We ran WC on CaSc4Zn5 (110) (P4/mmm) (9.5-Å-thick slab) (remark: doubtful: it includes the strain energy of another functional's geometry) and found that its surface energy is 1.43 J/m2.